DFT results

Within r2SCAN+D4, Li4AlH3O2 (space group P-3m1) is found to have a formation energy from the elements of -1.5 eV atom⁻¹.
Within DFT-r2SCAN, AcPdH3 (space group Pm-3m) is found to have a formation energy from the elements of -0.5 eV atom⁻¹.
ThRhH6 (space group F-43m) was studied in DFT-r2SCAN, where its formation energy from the elements equals -0.4 eV atom⁻¹.
Ti3Tc2H2 (space group I4/mmm) was studied in DFT-r2SCAN, where its formation energy from the elements equals -0.5 eV atom⁻¹.
Sc2(CN2)3 (space group C2/m) was studied in DFT-r2SCAN, where its formation energy from the elements equals -0.8 eV atom⁻¹.
BiGaCl4 (space group Cm) was studied in optB86b-vdW, where its formation energy from the elements equals -1.1 eV atom⁻¹.
Na6OSBr2 (space group Fm-3m) was studied in DFT-r2SCAN, where its formation energy from the elements equals -1.5 eV atom⁻¹.
Within DFT-r2SCAN, CsRb2LuF6 (space group Pc) is found to have a formation energy from the elements of -3.6 eV atom⁻¹.